Computed values

Task: estimate the PET-OMat-S (machine-learned potential) result for a neutral vacant Si site (6-fold site) in cobalt zirconium silicide Co6ZrSi4 (P-6m2) (33-atom cell, chemical potentials of the pure elements).
Answer: defect formation enthalpy ΔHf 3.55 eV

Q: What does r²SCAN give for a neutral vacant Zr site (site 1 of 2) in ordered Hf0.25Zr0.75N (P-6m2) (32-atom cell, chemical potentials of the pure elements)?
A: The defect formation enthalpy ΔHf is 4.17 eV.

Q: What does LDA give for neutral He in an interstitial position in vanadium bromide VBr2 (P-3m1) (supercell of 27 atoms, under vanadium-rich conditions) (remark: not the ground state; doubtful: it includes the strain energy of another functional's geometry)?
A: The defect formation enthalpy ΔHf is 0.16 eV.

Q: What does r²SCAN give for a neutral vacant Al site in Ti2Co3Al intermetallic (P4/mmm) (24-atom cell, chemical potentials of the pure elements)?
A: The defect formation enthalpy ΔHf is 3.65 eV.